Computed values

- RbScTe2 (R-3m): AM05 orientationally averaged effective hole mass (harmonic average) 0.277 m_0, arithmetic mean of the Voigt and Reuss shear moduli 18.21 GPa, polycrystalline Young's modulus (Hill) 45.48 GPa, elastic stiffness coefficient c11 55.36 GPa, elastic stiffness coefficient c12 15.67 GPa
- ordered Sn0.75Ge0.25O2 (C222): BLYP orientationally averaged effective hole mass (harmonic average) 3.072 m_0
- melilite-type Ge2MnOS6Sr2, AFM, alternating (100) planes: GGA-PBEsol calculated direct gap Eg,dir 1.362 eV [experiment: Ge2MnOS6Sr2 (tetragonal, P-421m): band gap 3.51 eV]
- Mn2C (P63/mmc), on the lattice of Mn2N: DFT-LDA average DOS within approximately ±0.2 eV of the Fermi level 0.510 states/eV per atom